Simulation summary

Within r2SCAN+rVV10, the band of the bend of NH bonded to C and two Cu (the 3rd highest in wavenumber of 4 such; one mode per cell) at the reacting site after the step aniline → NHPh* + H* (aniline dissociates at a bond to H) on bare Cu(111) (0.9 nm² cell) (remark: such values missed their lab check in r2SCAN+rVV10; the product may have lower forms) is found to have a harmonic frequency of 528 cm⁻¹. Within r2SCAN + a Boltzmann size-effect model, rocksalt TiC ((111) single crystal, transport along [10-1], fully diffuse surface scattering (p = 0)) (remark: not checked against measurements; its bulk resistivity comes from a calculation that missed its lab check) is found to have a 295 K resistivity of a 5 nm-thick film of 36.5 μΩ·cm, a 295 K resistivity of a 10 nm-thick film of 24.7 μΩ·cm and a 295 K resistivity of a 20 nm-thick film of 18.1 μΩ·cm.